a single Co adatom on Al(111) under 3% of biaxial compression by transition-state theory on PBEsol with r2SCAN+rVV10's prefactor (remark: not checked against measurements; the adatom is metastable, as it's lower once it enters or rearranges the surface; functionals disagree on its spin) => per-path rate constant for hopping in the lowest-barrier direction at 25 °C 1.3e+09 s⁻¹, per-path rate constant for hopping in the lowest-barrier direction at 100 °C 6.4e+09 s⁻¹, per-path rate constant for hopping in the lowest-barrier direction at 250 °C 4e+10 s⁻¹, per-path rate constant for hopping in the lowest-barrier direction at 400 °C 1.1e+11 s⁻¹
a single Sb adatom on Au(100) by transition-state theory on PBEsol with r2SCAN+rVV10's prefactor (remark: the same calculation in r2SCAN+rVV10 missed its lab check on barriers) => per-path rate constant for hopping in the lowest-barrier direction at 25 °C 0.00010 s⁻¹, per-path rate constant for hopping in the lowest-barrier direction at 100 °C 0.19 s⁻¹, per-path rate constant for hopping in the lowest-barrier direction at 250 °C 1100 s⁻¹, per-path rate constant for hopping in the lowest-barrier direction at 400 °C 130000 s⁻¹
one adsorbed Ta atom on an Rh(100) substrate by transition-state theory on r2SCAN+rVV10 (remark: this method missed its lab check on barriers; the adatom is metastable, as it's lower once it enters or rearranges the surface; the program warned about an electronic state) => per-path rate constant for hopping in the lowest-barrier direction at 25 °C 1.3e-11 s⁻¹, per-path rate constant for hopping in the lowest-barrier direction at 100 °C 5.8e-07 s⁻¹, per-path rate constant for hopping in the lowest-barrier direction at 250 °C 0.12 s⁻¹, per-path rate constant for hopping in the lowest-barrier direction at 400 °C 100 s⁻¹
cobalt adatom on vanadium (110) by transition-state theory on RPBE with PBEsol's prefactor (remark: the same calculation in r2SCAN+rVV10 missed its lab check on barriers; functionals disagree on its spin; the slab's magnetism may be an artefact) => per-path rate constant for hopping in the lowest-barrier direction at 25 °C 4.6e+06 s⁻¹, per-path rate constant for hopping in the lowest-barrier direction at 100 °C 6.4e+07 s⁻¹, per-path rate constant for hopping in the lowest-barrier direction at 250 °C 1.3e+09 s⁻¹, per-path rate constant for hopping in the lowest-barrier direction at 400 °C 6.8e+09 s⁻¹